crystal	symmetry	case	functional	calculated bandgap energy [eV]
NaMgBi	P4/nmm	-	PBE0	1.36
PdNiGeSi	Pmn21	-3% biaxial strain in the (001) plane	rev-vdW-DF2	0.00